DFT results

B2GP-PLYP-D3(BJ)//ωB97X-D3(BJ) predicts that gaseous V(O)H3 (name: trihydridooxovanadium) (remark: not checked against measurements; lacks the spin-orbit correction) has an adiabatic IP (cation undergoes rearrangement) of 7.94 eV.
ωB97M-V//ωB97X-D3(BJ) predicts that gaseous AlMe2(OiPr) (name: isopropoxodimethylaluminium (DMAI)) (remark: the ion is at best metastable) has an Al 3p weight in the excess-electron MO of the relaxed anion of 45 %, an Al 3s weight in the excess-electron MO of the relaxed anion of 17 %, a H 1s weight in the excess-electron MO of the relaxed anion of 7 %, a C 2p weight in the excess-electron MO of the relaxed anion of 5 %, a C 2s weight in the excess-electron MO of the relaxed anion of 4 % and a fraction of the relaxed anion's excess-electron orbital outside the occupied free-atom shells of 18 %.